{"formula": "ordered W0.5Mo0.5Se0.75Te1.25", "sg": "P3m1", "xc": "rev-vdW-DF2", "remark": "doubtful: two programs disagree under rev-vdW-DF2", "hole mass (harmonic mean over directions) [m_e]": 1.980}
{"formula": "Cs2Cu2ZrTe4", "sg": "C222", "xc": "r²SCAN", "hole mass (harmonic mean over directions) [m_e]": 0.922}
{"formula": "ordered Rb0.8Na0.2I", "sg": "Immm", "xc": "GGA-PBEsol", "hole mass (harmonic mean over directions) [m_e]": 1.190, "shear modulus (Hill average) [GPa]": 5.58, "Young's modulus (Hill average) [GPa]": 14.43, "Poisson's ratio (Hill average)": 0.293, "longitudinal speed of sound in a polycrystal [km/s]": 2.285}
{"formula": "rocksaline MgWN2", "case": "ε_biax = -1% in the (0001) plane", "xc": "GGA-PBEsol", "hole mass (harmonic mean over directions) [m_e]": 0.379, "energy relative to the unstrained cell [meV/atom]": 5.041, "mean in-plane stress, positive in tension [GPa]": -7.765}